Computed values

theta-CuGa2, -2.25% biaxial strain in (001), no Poisson relaxation | vdW-DF-cx | lowest Γ-point phonon frequency excluding acoustic modes (imaginary reported as negative): 71.11 cm⁻¹
orthorhombic In2O3 (Pbcn, #60), +1% (001) biaxial strain | LDA (remark: doubtful) | reciprocal of the direction-averaged inverse hole effective mass: 2.227 m₀
rhombohedral ScAlO3 (R32, #155), in the unit cell of InAlO3 | LDA (remark: doubtful) | effective mass of electrons: 1.11 m₀
trigonal PbGe5C2 (P3m1, #156), P = 1 GPa | r2SCAN | calculated band gap: 0.00 eV
trigonal Ti2Si3C5 (P3m1, #156), uniaxial [0001] strain of -1% | PBEsol | strain energy E_s: 1.076 meV per atom | uniaxial normal stress (compression negative): -2.954 GPa
NbWS4 (P-6m2) | GFN1-xTB (tight binding) | mean atomic volume: 16.8 A^3/atom
Ta2GaC MAX phase (P63/mmc) | rVV10 | electronic density of states near the Fermi level (within about 0.2 eV): 0.404 states/eV per atom
tetragonal HfPtSiP (P4/nmm, #129) | MACE-MPA-0 (machine-learned potential) (remark: without LO-TO splitting) | ω_max(Γ): 246 cm⁻¹
GeS, sheet, in-plane ε_xx = ε_yy = +1.5% | PBEsol | mean nearest-neighbour (NN) spacing: 2.372 Å | out-of-plane distance between the outermost atoms: 2.421 Å | minimum first-shell distance around S: 2.372 Å | longest center-to-vertex distance in the S coordination polyhedron: 2.517 Å
TiNiSi4 (F222), at 10 GPa | PBEsol | longest center-to-vertex distance in the Si coordination polyhedron: 2.619 Å | ΔV/V: -5.844 %
Zn4InScO7 (P63/mmc) | PBE | formation energy: -1.81 eV per atom
tetragonal LaYPt4Ga4 (P4mm, #99) | PET-MAD-S 1.6 (machine-learned potential) | C11: 134.5 GPa | C12: 74.26 GPa | C13: 112.4 GPa | C33: 147.0 GPa | C44: 27.68 GPa
rhombohedral Ag2TaAsO6 (R-3, #148) | MACE-MPA-0 (machine-learned potential) | B_0: 181 GPa
rock-salt CaS (Fm-3m), at 1.5 GPa | LDA | calculated band gap: 2.11 eV [measured: CaS (Fm-3m) at ambient pressure: band gap = 4.41 eV]
trigonal Hg2SSe (P3m1, #156) | PET-OMat-S (machine-learned potential) | B_0: 44 GPa
AlB5N5P (Cm) | PBE+D3(BJ) | formation energy: -0.88 eV per atom
TiSnS4, sheet, +4.8% biaxial strain in its plane | HSEsol | calculated band gap: 0.84 eV
SnSiGe2 (Pm), +1.5% biaxial strain in the (100) plane | LAK (remark: doubtful: the gap is so narrow that the bands may be crossed or inverted) | calculated band gap: 0.11 eV
orthorhombic MoNiSiGe (Pmm2, #25) | PBEsol | electronic density of states near the Fermi level (within about 0.4 eV): 0.551 states/eV per atom
orthorhombic TaNb3N4 (Pmm2, #25) | r2SCAN (remark: doubtful) | reciprocal of the direction-averaged inverse hole effective mass: 0.232 m₀
monoclinic SnPb4SSe4 (C2/m, #12) | PBEsol | formation energy: -0.52 eV per atom
tetragonal Pb2TiHfO6 (P4/mmm, #123) | PBEsol | mean nearest-neighbour (NN) spacing: 2.137 Å | a: 4.035 Å | c lattice constant: 7.985 Å | average of the 6 shortest interatomic distances from the Hf site: 2.038 Å
CuPt-type Ga2AsSb, -1.5% (0001) biaxial strain | r2SCAN | a: 4.115 Å | c lattice constant: 20.62 Å | ρ_calc: 5.535 g/cm3 | mean nearest-neighbour (NN) spacing: 2.494 Å | minimum first-shell distance around Ga: 2.450 Å | longest center-to-vertex distance in the Ga coordination polyhedron: 2.653 Å
α-Cr2O3 | TASK | net magnetization: 0.00 μ_B/atom